| Compound | System | Functional | Remark | log₁₀ of the equilibrium fractional surface coverage of the undissociated molecule at 250 °C, reactions excluded |
|---|---|---|---|---|
| amorphous SiO2 with 4.1 OH per nm² | tricarbonyl(trimethylenemethane)ruthenium adsorbed on a full inhibitor layer of 2,2,6,6-tetramethyl-3,5-heptanedione (enol) (bound by Hthd + OH* → C11H19O2* + H2O; 1.4 per nm²), 1.45 nm² cell, gas at 10 Pa | transition-state theory on r2SCAN+rVV10 | not checked against measurements; one patch of a glass that a learned potential made; the reference layer relaxed to a lower form; the slab has a lower form; with estimated vibrations | -9.1 |